Cs2SeI4 (I4/mmm) by DFT-PBEsol -> bulk elastic modulus 8 GPa
tetragonal Al<sub>2</sub>ScN<sub>3</sub> (I-4m2) by WC -> bulk elastic modulus 177 GPa
trigonal Zn<sub>2</sub>SeTe (P3m1) by Stillinger-Weber (force field) -> bulk elastic modulus 78 GPa
tetragonal GaZn<sub>2</sub>LiO<sub>4</sub> (I-42m) by MACE-MPA-0 (machine-learned potential) -> bulk elastic modulus 110 GPa
SrZnOTe (Cmc21) by DFT-PBEsol -> bulk elastic modulus 52 GPa
monoclinic Sr<sub>6</sub>AsP<sub>3</sub> (Cm) by DFT-PBEsol -> bulk elastic modulus 38 GPa
rhombohedral Ag<sub>3</sub>K<sub>2</sub>RbSb<sub>2</sub> (R-3m) by DFT-PBEsol -> bulk elastic modulus 22 GPa
tetragonal titanium orthosilicate (TiSiO<sub>4</sub>) (I-4m2) by DFT-PBEsol -> bulk elastic modulus 220 GPa
hexagonal PdScSi (P-62m) by DFT-PBEsol -> bulk elastic modulus 145 GPa
Ba3Zn2 (P-3m1) by PET-OMAD-S (machine-learned potential) -> bulk elastic modulus 16 GPa
tetragonal AgK<sub>2</sub>RbO<sub>2</sub> (I4/mmm) by DFT-PBEsol -> bulk elastic modulus 32 GPa
trigonal Bi<sub>2</sub>Zn<sub>2</sub>RbCs (P-3m1) by DFT-PBEsol -> bulk elastic modulus 23 GPa
cubic RhAsTe (P2<sub>1</sub>3) by DFT-r2SCAN -> bulk elastic modulus 129 GPa
rhombohedral AgLaSeTe (R-3m) by SevenNet-l3i5 (machine-learned potential) -> bulk elastic modulus 45 GPa
tetragonal NbMo<sub>2</sub>Sb (P4<sub>2</sub>/mmc) by DFT-PBEsol -> bulk elastic modulus 222 GPa
orthorhombic Ga<sub>3</sub>InPSb<sub>3</sub> (Amm2) by PET-MAD-S 1.6 (machine-learned potential) -> bulk elastic modulus 49 GPa